With r²SCAN0, we obtain for BaSrTeBr2 in P2/m (remark: doubtful: it includes the strain energy of another functional's geometry) a formation energy referenced to the R-3m phases of Sr<sub>2</sub>TeBr<sub>2</sub> and Ba<sub>2</sub>TeBr<sub>2</sub> of 4.566 meV per atom.
With r2SCAN, we obtain for RuSi in P4/nmm an incompressibility of 215 GPa.
With SevenNet-0 (machine-learned potential), we obtain for KHBr<sub>2</sub> in I4/mcm a heat of formation of -1.11 eV per atom.
With optB86b-vdW, we obtain for CoPtNi<sub>2</sub> in F222 an electronic density of states near the Fermi level (within about 0.4 eV) of 1.361 states/eV per atom, a spin polarization ratio near the Fermi energy of -51.42 % and a largest on-site spin moment of 1.764 Bohr magnetons.
With r2SCAN, we obtain for Ca2In2I3Cl3 in Cm an average volume per atom of 34.7 Å^3/atom.
Experiment gives CuAl2 (body-centered tetragonal, I4/mcm) a resistivity of 8 μΩ cm. Calculations on CuAl<sub>2</sub> in P2<sub>1</sub>/m with r2SCAN yield a resistivity ρ at 300 K of 5.8 uOhm cm.
Calculations on Mg<sub>2</sub>ZnAs<sub>2</sub> in P3m1 (-2.25% (0001) biaxial strain) with r2SCAN yield a lattice strain perpendicular to the (0001) planes of 1.350 %.
Calculations on LaZrPd<sub>2</sub>Sb<sub>2</sub> in P-3m1 with r2SCAN (remark: without LO-TO splitting) yield a highest optical phonon frequency at Γ of 174 1/cm.
Calculations on Ag<sub>5</sub>Al in P4/mmm with HSE06 yield an average volume per atom of 17.3 Å^3/atom.
Calculations on Re<sub>7</sub>Os in P-6m2 with LDA yield a heat of formation of -0.03 eV per atom.
Calculations on Zr<sub>2</sub>SnGeO<sub>8</sub> in Cmmm with PBEsol yield an average volume per atom of 11.8 Å^3/atom.
With MACE-MPA-0 (machine-learned potential), we obtain for RhZn<sub>2</sub>Al<sub>6</sub> in P-62m a heat of formation of -0.26 eV per atom.